DFT results

Compound & Symmetry & System & Theory & Remark & Result \\
\hline
CdZn$_{5}$STe$_{4}$Se & #8 & - & r²SCAN & - & electron effective mass m* 0.14 mₑ \\
Ru$_{2}$Ni & #15 & - & PET-OMat-S (machine-learned potential) & - & bulk modulus 260 GPa \\
Mg$_{2}$La$_{2}$Pd & #139 & +3% (001) biaxial strain, out-of-plane dimension fixed & r²SCAN & - & E$_{strain}$ 13.99 meV per atom; mean in-plane normal stress in the tension-positive convention 2.657 GPa \\
Hf$_{6}$N$_{2}$O & #162 & at 5 GPa & TM & - & volume per atom 14.7 A^3/atom \\
KPtO$_{6}$I & #149 & - & r2SCAN+D3(BJ)-ATM & without LO-TO splitting & highest phonon wavenumber at q = 0 (without LO–TO splitting) 673 cm⁻¹ \\
HfGaS & #129 & - & r2SCAN+rVV10 & - & density of states within about 0.2 eV of the Fermi energy 0.344 states/eV per atom \\
Ba$_{4}$SbP & #63 & - & HSE06 & - & ΔH$_{f}$ -0.91 eV/atom \\
BaMoAsO$_{6}$ & #149 & - & HSE06 & without LO-TO splitting & highest phonon wavenumber at q = 0 (without LO–TO splitting) 760 cm⁻¹ \\
Hf$_{2}$AlSiGe & #44 & - & optPBE-vdW & - & volume per atom 17.6 A^3/atom \\
NbRhGe & F-43m & - & MS0 & - & volume per atom 17.3 A^3/atom \\
AlGa2InS4Se2 & P1 & +0.8% uniaxial strain along [010] & HSE06 & without LO-TO splitting & highest phonon wavenumber at q = 0 (without LO–TO splitting) 433 cm⁻¹ \\
GaB$_{3}$Sb$_{2}$As$_{2}$ & #8 & -1% [010] uniaxial strain & PET-OMAD-S (machine-learned potential) & without LO-TO splitting & highest phonon wavenumber at q = 0 (without LO–TO splitting) 627 cm⁻¹ \\